Simulation summary

AB thermal ALD cycle for Co on Co(0001) with A = Co(Me-amd)2 and B = NH3, doses: 10 Pa for 2 s then 100 Pa for 10 s, with 5 s purges, Me-amd: N,N'-dimethylacetamidinate; a mean-field microkinetic model on rev-vdW-DF2 (worse than guessing on published processes) (remark: this model missed its lab check; the model has no sink for the precursor's carbon, so any that stays limits growth; saturation is unsure, as dense layers rebuild the surface; no growth of Co, with solid C favoured; that may be false, as this functional puts deposition too far uphill); net Co growth per cycle (100 °C) 0.00 atoms/nm²; net Co growth per cycle (200 °C) 0.011 atoms/nm²
AB-type thermal ALD process (A = Co(Me-amd)2, B = SiH3N(CH3)2) for CoSi2 on CoSi2(110) terminated by both Co and Si, doses: 10 Pa for 2 s then 100 Pa for 10 s, with 5 s purges, Me-amd: N,N'-dimethylacetamidinate; a mean-field microkinetic model on r2SCAN+rVV10//rev-vdW-DF2 (worse than guessing on published processes) (remark: this model missed its lab check; the model has no sink for the precursor's carbon, so any that stays limits growth; the precursor may be bound too weakly, as this method favours another spin; no growth of CoSi2, with solid C favoured; that may be false, as this functional puts deposition too far uphill); net Co growth per cycle (100 °C) 0.0056 atoms/nm²; net Si growth per cycle (100 °C) 0.013 atoms/nm²; net Co growth per cycle (200 °C) 0.00 atoms/nm²; net Si growth per cycle (200 °C) 0.00 atoms/nm²; net Co growth per cycle (300 °C) 0.00 atoms/nm²; net Si growth per cycle (300 °C) 0.00 atoms/nm²